According to r2SCAN meta-GGA, TiPd4 in I4/m has a mean Bader basin volume (Ti) of 9.7 Å³ and a mean Bader basin volume (Pd) of 16.2 Å³.

According to r2SCAN+U, CaCrO3 in P-1 has a volume of 11.6 Å³ per atom.